DFT results

When the reactant complex of the gas-phase abstraction Ti(N(CH3)2)2Cl2 + O → Ti(CH3NCH2)(N(CH3)2)Cl2 + OH (triplet) is calculated with r2SCAN-D4//ωB97X-D3(BJ) (remark: not checked against measurements), the H − H(separated reactants) at 298 K is -335.5 kJ/mol.

When the pre-reaction complex of the gas-phase ligand exchange TiH2Cl2 + AlH3 → TiH3Cl + AlH2Cl (singlet state) is calculated with ωB97M-V//ωB97X-D3(BJ) (remark: not checked against measurements), the H − H(separated reactants) at 298 K is -147.1 kJ/mol.

When the prereaction complex for gas-phase formation of Al(CH3)(NH2)2 and CH4 from Al(CH3)2(NH2) and NH3 by protonolysis (singlet state) is calculated with PW6B95-D3(BJ)//ωB97X-D3(BJ) (remark: not checked against measurements), the H − H(separated reactants) at 298 K is -80.5 kJ/mol.

When the reactant complex of the gas-phase abstraction Ni(dmap)2 + CH3 → Ni(CH3N(CH3)CH2C(CH3)O)(dmap) + CH4 (doublet; dmap: 1-dimethylamino-2-propoxide) is calculated with PBE0-D3(BJ)//ωB97X-D3(BJ) (remark: not checked against measurements), the H − H(separated reactants) at 298 K is -51.3 kJ/mol.

We ran PBE0-D3(BJ)//ωB97X-D3(BJ) on the product complex of the gas-phase ligand exchange WOCl4 + Ga(CH3)3 → WO(CH3)Cl3 + Ga(CH3)2Cl (singlet) (remark: not checked against measurements) and found that its H − H(separated reactants) at 298 K is -108.1 kJ/mol.

We ran PW6B95-D3(BJ)//ωB97X-D3(BJ) (ωB97X-V for some structures) on the reactant complex of the gas-phase oxidative addition MoCp(CO)(NO) + HBr → MoHCpBr(CO)(NO) (singlet state) (remark: not checked against measurements) and found that its H − H(separated reactants) at 298 K is -78.0 kJ/mol.

When the product complex of the gas-phase reaction Ru(cyclo[CHCHCHCHN])(EtCp) + Si(CH3)(OSiH3)3 → Ru(cyclo[CHCHCHCHN])(CH3) + Si(OSiH3)3(cyclo[C(CH2CH3)CHCHCHCH]) (singlet; second reactant: a molecular model of a methyl; surface modeled: a low-k organosilicate) is calculated with PBE0-D3(BJ)//ωB97X-D3(BJ) (remark: not checked against measurements), the H − H(separated reactants) at 298 K is 155.0 kJ/mol.

When the reactant complex of the gas-phase protolysis Zr(N(CH3)2)4 + CH3OH → Zr(N(CH3)2)3(CH3O) + HN(CH3)2 (singlet state) is calculated with PBE0-D3(BJ)//ωB97X-D3(BJ) (remark: not checked against measurements), the H − H(separated reactants) at 298 K is -37.4 kJ/mol.

When the product complex of the gas-phase abstraction Mo((CH3)3CN)2Cl2 + CH3 → Mo((CH3)3CN)2Cl + CH3Cl (spin doublet) is calculated with ωB97M-V//ωB97X-D3(BJ) (remark: not checked against measurements), the H − H(separated reactants) at 298 K is 1.5 kJ/mol.

When the reactant complex of the gas-phase protolysis MoHCp2F + HF → MoCp2F2 + H2 (singlet) is calculated with r2SCAN-D4//ωB97X-D3(BJ) (remark: not checked against measurements), the H − H(separated reactants) at 298 K is -66.2 kJ/mol.

When the Ir(C2H5)Cl2···Al(C2H5)2Cl product complex formed by gas-phase ligand exchange between IrCl3 and Al(C2H5)3 (triplet state) is calculated with PW6B95-D3(BJ)//ωB97X-D3(BJ) (remark: not checked against measurements; strong spin-orbit coupling is left out), the H − H(separated reactants) at 298 K is -294.4 kJ/mol.

We ran ωB97M-V//ωB97X-D3(BJ) on the reactant complex of the gas-phase abstraction Ir(Me-amd)(CO)2 + H → Ir(CH3NC(CH3)NCH2)(CO)2 + H2 (doublet; Me-amd: N,N'-dimethylacetamidinate) (remark: not checked against measurements) and found that its H − H(separated reactants) at 298 K is -140.4 kJ/mol.